{"compound": "Mg5S4Te", "space_group": "I-4m2", "system": "-2% biaxial strain in the (001) plane", "method": "r²SCAN+D3(BJ)-ATM", "E_strained − E_unstrained [meV per atom]": 2.962, "average in-plane stress (tensile positive) [GPa]": -1.009}
{"compound": "BaAu₂O₄", "space_group": "I4₁/a, #88", "system": "+1.2% uniaxial strain along [001]", "method": "r²SCAN+D3(BJ)-ATM", "E_strained − E_unstrained [meV per atom]": 1.131, "uniaxial tensile stress (negative in compression) [GPa]": 2.004}
{"compound": "monoclinic AlNbO₄", "space_group": "C2/m, #12", "system": "+1% biaxial strain in the (001) plane", "method": "r2SCAN meta-GGA", "E_strained − E_unstrained [meV per atom]": 2.870, "average in-plane stress (tensile positive) [GPa]": 3.845}
{"compound": "Ga2AlNP2", "space_group": "Imm2", "system": "-2% biaxial strain in the (001) plane", "method": "N12", "E_strained − E_unstrained [meV per atom]": 7.308, "average in-plane stress (tensile positive) [GPa]": -3.596}